r²SCAN run on Mo2Be3B2 (C2/m) finished: shortest B–B distance = 1.79 Å, first-neighbor distance r(Be–B) = 2.01 Å, first-neighbor distance r(Mo–B) = 2.32 Å
HSE run on KCoRhCl6 (C2) finished: maximum absolute local magnetic moment on Co (atomic-sphere integration) = 2.69 Bohr magnetons
r2SCAN+U shifted to the HSE06 gap run on Mg2CoV2O8 (Cmce) finished: refractive index at 589 nm for light polarized along a = 2.23, index of refraction along b at a wavelength of 589 nm = 2.10, refractive index nc at 589 nm = 2.17
r²SCAN run on ordered Hf0.5Ti0.5CuSi2 (P4mm) finished: EFG tensor eigenvalue Vzz for Hf = 2.44 ×10²¹ V/m², ηQ(Hf) = 0.00, absolute value of the nuclear quadrupole coupling constant of hafnium = 199 MHz, max. NQR freq. (Hf) = 42.6 MHz, EFG tensor eigenvalue Vzz for Ti = -1.37 ×10²¹ V/m², ηQ(Ti) = 0.00
r²SCAN run on RhPtZn6 (Fmmm) finished: EFG tensor eigenvalue Vzz for Rh = -4.64 ×10²¹ V/m², ηQ(Rh) = 0.86
r2SCAN+rVV10 run on FrCaBr3 (Pm-3m) finished: 4p orbital population per Br atom (occupied states) = 5.8, bromine 4p band centre (filled states only, valence band top at zero) = -1.04 eV
r2SCAN+rVV10 run on Ba3Au3As2 (Cmcm) finished: formation energy from the elements = -1.0 eV/atom
r2SCAN+rVV10 run on BiNpBr6 (C2/m) finished: in-plane hole effective mass = 1.2 mₑ, valence band DOS mass = 4.7 mₑ, VB effective density of states at 300 K = 2.6e+20 cm⁻³, splitting between the top valence band and the next same-spin band = 0.01 eV, ΔE to VB top of opposite spin = 1.66 eV